DFT results

Calculations on wurtzite AlN alloyed with Mg and Hf at 16.7% and 16.7% of the cation sites, respectively ((0001) film, ε$_{xx}$ = ε$_{yy}$ = +2%, single SQS cell (Al$_{32}$Mg$_8$Hf$_8$N$_{48}$), single ferroelectric domain) with r2SCAN (remark: not checked against measurements) yield a piezoelectric constant e33 of 2.99 C/m², a piezoelectric constant e31 of -0.59 C/m², a piezoelectric constant e15 of -0.13 C/m² and a piezoelectric constant e31,f of a clamped film of -2.54 C/m².
With r2SCAN, we obtain for an unsupported nanowire of diameter 1.56 nm with its axis along [100], made of Au (No. 225) (45 atoms in one repeat length) a density of states at the Fermi level of 0.234 states/(eV atom).
Calculations on one V atom on free-standing graphene with a Stone-Wales defect with r2SCAN+rVV10 (remark: this method missed its lab check) yield a binding energy (at its deepest site, against the free atom, positive if bound) of 2.15 eV, an energy relative to the free atom (at the transition state for passing through) of 0.71 eV, an energy relative to bulk V (at its deepest site) of 2.77 eV, an energy relative to bulk V (at the transition state for passing through) of 5.62 eV, an energy relative to an adatom on the pristine sheet (at its deepest site) of -1.06 eV and an energy relative to an adatom on the pristine sheet (at the transition state for passing through) of 1.79 eV.
With r2SCAN, we obtain for 3C-SiC (F-43m) with Te on 3.7% of the C sites (1.8×10²¹ cm⁻³) (periodic array of neutral dopants, at the undoped r2SCAN lattice, no spin-orbit coupling) (remark: not checked against measurements; its carriers just fill a band of the ordered array, and might be free in a random alloy) a shift of the valence band edge on doping (aligned at the host's cores) of 0.187 eV, a spectral weight kept by the valence band edge of 70 %, a share of the valence band edge on Te of 22 %, a shift of the conduction band edge on doping (aligned at the host's cores) of -0.357 eV, a spectral weight kept by the conduction band edge of 91 % and a share of the conduction band edge on Te of 4.8 %.
With ωB97M-V//ωB97X-D3(BJ), we obtain for the gas-phase ligand exchange Rh(acac)3 + AlH3 → RhH(acac)2 + AlH2(acac) (acac: acetylacetonate) (remark: not checked against measurements) an activation enthalpy at 298 K (from separated reactants, singlet path) of 34.2 kJ/mol.
Calculations on B on C's site next to a vacancy of C in 4H-SiC (P63mc) (4H polytype, charge 0, spin 1/2, on the quasi-cubic site of C and the quasi-cubic site of C, about C1 symmetry, nucleus: C with 4 Si at 1.86 to 1.90 Å, 1.86 Å from the atom with the most spin) with r2SCAN on HSE06 geometries (remark: in a test radical the isotropic part was over 25% off the all-electron value) yield an isotropic ¹³C hyperfine coupling a of 23.0 MHz and an axial ¹³C hyperfine coupling b (A∥ = a + 2b) of 3.02 MHz.
Calculations on an O atom (bonded to 2 Ga and 1 Zn; 2.94 Å from the defect) at an O vacancy holding one H (charge +1; as H on metal; the missing O was bonded to 3 Ga; nearest metals Ga at 1.7 Å, Ga at 2.7 Å, Zn at 3.2 Å, Ga at 3.3 Å and Zn at 3.5 Å) in amorphous phase of In-Ga-Zn-O with 1:2:1 cation stoichiometry with LAK on r2SCAN geometries (remark: such values missed their lab check; a learned potential made the glass) yield a quadrupole coupling C_Q of ¹⁷O of -4.83 MHz.
Calculations on a freestanding ZrO$_2$ membrane with (001) faces and 4 cation layers, derived from the polar oIII polymorph (Pca2_1) (after in-plane cell relaxation, using pre-relaxation areas, no surface passivation, c as polar axis, P+ and P− faces as cut) with HSE06 on r2SCAN+rVV10 geometries (remark: not checked against measurements; the film left that phase as it relaxed, and what it became depends on the search) yield an excess energy per surface area (mean of both faces, relative to the crystal) of 0.732 J/m², an energy relative to the bulk monoclinic (P21/c) phase of 367.5 meV per cation and a vacuum level at the polarization's positive face minus that at its negative face of 0.00 eV.
Calculations on the reaction SiI4* → SiI3* + I* on Si-terminated ZrSi2(021) (axes c < a < b) with RPBE//rev-vdW-DF2 (remark: the barrier may be far too high, as the path may not begin at the reactant's lowest pose; it probably has a faster way to split; no saddle, as the path falls straight to the products) yield an energy of the proposed path's top above the adsorbed reactant of 0.13 eV and an energy of the proposed path's top relative to the gas-phase reactant of 0.18 eV.
Calculations on interstitial H in amorphous InGaZnO4 (cooled at 3 K/ps) (168-atom sample no. 6, Fermi level at the conduction band minimum, against ½H2) with r2SCAN (remark: a learned potential made the glass; not checked against measurements) yield a formation energy at the most stable site (charge +1) of -1.34 eV and a formation energy at the most stable site (charge -1, counting only the hydride at -1) of 1.01 eV.
Calculations on the reaction WSF$_4$(g) + e⁻ → WSF$_3$⁺(g) + F(g) + 2e⁻ with PBE0-D3(BJ)//ωB97X-D3(BJ) (remark: not checked against measurements) yield a thermochemical threshold energy at 0 K of 13.32 eV.
Calculations on the reaction Mo(CO)6 → Mo(CO)5* + CO at a full inhibitor layer of CF3COOH (bound by CF3COOH + OH* → C2O2F3* + H2O; 3.6 per nm²), less one molecule per cell, on amorphous Al2O3 with 7.2 OH per nm² (1.11 nm² cell) with r2SCAN+rVV10 (remark: one patch of a glass that a learned potential made; the slab has a lower form) yield a reacting Mo-O distance at the transition state of 2.90 Å and a reacting Mo-C distance at the transition state of 3.02 Å.